First-principles data

formula  system  theory  remark  ¹⁷O QCC (C_Q) [MHz]  electric field gradient asymmetry parameter
a-InGaZnO4  O atom (bonded to 1 In and 1 Ga at 1.79 to 2.02 Å), defect-free quenched configuration #8  DFT-r2SCAN  such values missed their lab check; a learned potential made the glass  -6.05  0.47